{"formula": "reduced-density amorphous InGaZnO4 (ρ = 5.53 g cm⁻³)", "case": "Zn atom (bonded to 4 O; 3.85 Å from the defect) at an O vacancy (charge +2; the missing O was bonded to 2 In and 1 Ga; nearest metals In at 2.1 Å, In at 2.5 Å, Ga at 2.6 Å, Ga at 3.2 Å and Zn at 3.6 Å)", "xc": "LAK on r²SCAN geometries", "remark": "such values missed their lab check; a learned potential made the glass; includes a lasting rearrangement of the glass", "QCC C_Q for Zn-67 [MHz]": 22.8}